clean cubic TaN(100) in a distorted geometry, surface N atom (bonded to 5 Ta, and to Si of the adsorbate; 0.5 Å below the adsorbate-free surface's top heavy atom) beside intact adsorbed trisilylamine, surface concentration Γ = 0.65 nm⁻² by RPBE ΔSCF on r2SCAN+rVV10 geometries (remark: its lab check passed, but had no case like this; the thin slab distorts; the surface is metastable, as it has a lower form; the slab is probably too thin, so it may be 0.4 eV off; at best metastable, as a reacted form is lower; a bond of the surface opens) -> N 1s binding energy (referenced to the Fermi level, calibrated to one measured line) 398.02 eV, nitrogen 1s core-electron binding energy shift (ΔCEBE) from the same level in the substrate -0.43 eV